According to revPBE, a (010)-oriented surface of MoWGe2Si2 in No. 38 (7.0 Å thick film) has a density of states N(E) averaged over approximately EF ± 0.2 eV of 0.689 states/eV per atom.

At the PBEsol level, a (001)-oriented surface of ZrSi2-type hafnium digermanide (7.5 Å thick film) shows a density of states N(E) averaged over approximately EF ± 0.2 eV of 0.364 states/eV per atom.

At the PW91 level, a (100)-oriented surface of PtPdNa4As4 in No. 12 (6.8 Å thick film) (remark: doubtful) shows a density of states N(E) averaged over approximately EF ± 0.2 eV of 0.113 states/eV per atom.

At the LDA level, a two-dimensional crystal of ZrHfSe2Te2 in No. 10 (1L) shows a density of states N(E) averaged over approximately EF ± 0.2 eV of 0.148 states/eV per atom.

According to LDA, a (11-20)-oriented surface of hexagonal close-packed rhenium (9.7 Å thick film) has a density of states N(E) averaged over approximately EF ± 0.2 eV of 0.716 states/eV per atom.

At the rVV10 level, a (100)-oriented surface of WNbGe2Si2 in No. 12 (16.3 Å thick film) shows a density of states N(E) averaged over approximately EF ± 0.2 eV of 0.460 states/eV per atom.

According to PBEsol, a (11-20)-oriented surface of Al6CuNi2Pt in No. 156 (4.1 Å thick film) (remark: doubtful) has a density of states N(E) averaged over approximately EF ± 0.2 eV of 0.592 states/eV per atom.

According to PBE, MoZrN2 in No. 187 has a density of states N(E) averaged over approximately EF ± 0.2 eV of 0.523 states/eV per atom.